{"formula": "monoclinic Ta3Mo", "sg": "#11", "case": "(010)-oriented surface, film 6.9 angstroms in thickness", "xc": "PBEsol", "work function Φ [eV]": 4.80}
{"formula": "orthorhombic TaNb2HfO8", "sg": "#47", "xc": "TPSS", "density of electronic states g(E) within roughly 0.4 eV on either side of the Fermi level [states/eV per atom]": 0.442}